r2SCAN with HSE06 band edges run on BaMgTe2O7 (#40), oxygen-site fluorine, 8c site (0.01, 0.34, 0.81) finished: trap level E_t − E_v (1+/1−) = 2.65 eV, trap depth E_c − E_t (1+/1−) = 1.16 eV